Crystal & Symmetry & Method & Remark & E$_{f}$ [eV per atom] \\
\hline
Fe$_{3}$Ga$_{4}$Ru & P4/mmm, #123 & HSE06 & doubtful: it relaxed to a cell whose proportions differ from the given one's by over 8% & -0.13 \\
Ge$_{4}$NiPd$_{5}$ & Pm, #6 & r2SCAN & doubtful: it includes the strain energy of another functional's geometry & -0.37 \\
H$_{6}$MgSr$_{2}$ & P-3m1, #164 & LDA & doubtful: it includes the strain energy of another functional's geometry & -0.60 \\
AlGa$_{7}$Se$_{6}$Te$_{2}$ & P3m1, #156 & r2SCAN & doubtful: it includes the strain energy of another functional's geometry & -0.63 \\
Mn5Co6Zn & Cmmm & BEEF-vdW & doubtful: it includes the strain energy of another functional's geometry & -0.02 \\
PtS$_{3}$SeZr & Pm, #6 & rev-vdW-DF2 & - & -0.98 \\
Co$_{5}$Cu$_{2}$V & I4/mmm, #139 & PBEsol & doubtful & 0.03 \\
Al$_{7}$As$_{7}$InP & Cm, #8 & PBEsol & - & -0.41 \\
Cd$_{2}$Hg$_{6}$S$_{5}$Se$_{3}$ & P3m1, #156 & PBEsol & - & -0.28 \\
NbInF3 & Pm-3m & r2SCAN & - & -1.83 \\
Mg3Pd4In2 & P-3m1 & MACE-MPA-0 (machine-learned potential) & - & -0.61 \\
IrNi$_{3}$ & C2/m, #12 & SevenNet-0 (machine-learned potential) & - & 0.01 \\
Co$_{2}$NiPdRu$_{4}$ & Amm2, #38 & LDA & doubtful: it includes the strain energy of another functional's geometry & 0.20 \\
Al$_{4}$Hf$_{5}$ & P6$_{3}$/mcm, #193 & LDA & doubtful: it includes the strain energy of another functional's geometry & -0.33 \\
Pb$_{3}$SSn$_{3}$Te$_{5}$ & Cm, #8 & r2SCAN & - & -0.40 \\
C$_{2}$PSeZr$_{4}$ & P-6m2, #187 & PBEsol & - & -1.25 \\